Computed values

CsCr$_3$Se$_3$ [No. 176] was studied in r2SCAN, where its enthalpy of formation equals -0.9 eV atom⁻¹. Na4OsO5 [I4] was studied in HSE06, where its calculated electronic band gap equals 1.6 eV. Within r2SCAN+rVV10, Ce$_3$GaBr$_3$ [No. 221] is found to have a number of 5d electrons per cerium atom in filled states of 1.9, an occupied Ce 5d band centre relative to E$_F$ of -2.71 eV, a number of 4f electrons per cerium atom in filled states of 1.2, an occupied Ce 4f band centre relative to E$_F$ of -0.71 eV, a number of 4s electrons per gallium atom in filled states of 1.2 and an occupied Ga 4s band centre relative to E$_F$ of -5.77 eV. C$_{18}$H$_{16}$S$_2$ [No. 2] was studied in r2SCAN+rVV10, where its average C Bader charge equals -0.05 e, its average H Bader charge equals 0.03 e and its average S Bader charge equals 0.19 e. Rb$_3$K$_2$ReO$_6$ [No. 12] was studied in r2SCAN, where its mean atomic volume equals 18 Å3/atom. Within r2SCAN shifted to the HSE06 gap, KCm$_2$NbO$_6$ [No. 12] is found to have a direct-transition absorption onset at α = 1 × 10⁴ cm⁻¹ of 4.84 eV, a calculated energy difference ΔE (absorption onset minus band gap) of 0.64 eV, a direct-transition absorption onset at α = 10 × 10⁴ cm⁻¹ of 5.09 eV, an α$_{dir}$(589 nm) of 0.00 per μm and a maximum theoretical PV efficiency for a 0.5-micrometer-thick absorber (direct absorption only) of 0.0 %. Within r2SCAN+U, Ba$_3$Fe$_2$RuO$_9$ [No. 186] is found to have a bulk modulus B of 126 GPa. Within r2SCAN, BaLaIn [No. 129] is found to have a magnetic moment per atom of 0.1 μB per atom. Within r2SCAN, MgRh$_7$ [No. 225] is found to have an imaginary dielectric function ε$_2$ (interband only) at 3 eV of 13 and an imaginary dielectric function ε$_2$ (interband only) at 5 eV of 4.6. Within r2SCAN, Y$_3$Zn$_2$Al$_7$ [No. 166] is found to have an imaginary dielectric function ε$_2$ (interband only) at 0.5 eV of 65, an imaginary dielectric function ε$_2$ (interband only) at 0.75 eV of 53, an imaginary dielectric function ε$_2$ (interband only) at 1 eV of 49, an imaginary dielectric function ε$_2$ (interband only) at 1.25 eV of 46, an imaginary dielectric function ε$_2$ (interband only) at 1.5 eV of 44 and an imaginary dielectric function ε$_2$ (interband only) at 2 eV of 31. Within r2SCAN, MgAgAl [No. 38] is found to have an imaginary dielectric function ε$_2$ (interband only) at 3 eV of 9.4 and an imaginary dielectric function ε$_2$ (interband only) at 5 eV of 2.4. Within r2SCAN, Co$_3$RhGa$_4$ [No. 47] is found to have a largest on-site spin moment (sphere-integrated) of 0.89 μB. Within r2SCAN+rVV10, Li$_2$AgNpCl$_8$ [No. 2] is found to have a calculated electronic band gap of 0.5 eV. Within r2SCAN, CoIr$_5$Ga$_6$ [No. 65] is found to have a Co atomic magnetic moment μ(Co) of 1.30 μB. Pr$_2$Co$_2$Al [No. 15] was studied in r2SCAN, where its abs. cross section per particle volume (small sphere in water, 400–700 nm) equals 14 μm²/μm³ and its abs. cross section per particle volume (small sphere in water, 700–1350 nm) equals 4.0 μm²/μm³. Within HSE06, RbKNpBr$_6$ [No. 163] is found to have a calculated electronic band gap of 3.1 eV.